With transition-state theory on rev-vdW-DF2//r2SCAN+rVV10 (no better than guessing on published processes), we obtain for the initial uptake of tricarbonyl(trimethylenemethane)ruthenium after the inhibitor butylamine (100 Pa; a full layer wherever it stays) on bare Ru(0001) surface versus a methylated amorphous SiO<sub>2</sub> surface used to model SiOCH, with 2.8 Si-CH<sub>3</sub> and 1.4 OH per nm² (precursor at 10 Pa) (remark: this method missed its lab check on sticking probabilities; first steps on ideal surfaces, not a film's selectivity; one patch of a glass that a learned potential made; the limits are for a further step that takes 1 s or no time; the slab may have a lower form; this approach missed its lab check on selectivity; uptake on Ru(0001) is rough; uptake on SiOCH may be too low) a lower bound on log10 of the ratio of uptake rates, Ru(0001) to SiOCH, at 250 °C of 5.1, a lower bound on log10 of the ratio of uptake rates, Ru(0001) to SiOCH, at 350 °C of 4.2, an upper limit of the common logarithm of the uptake rate on Ru(0001) divided by that on SiOCH, 250 °C of 7.5 and an upper limit of the common logarithm of the uptake rate on Ru(0001) divided by that on SiOCH, 350 °C of 8.3.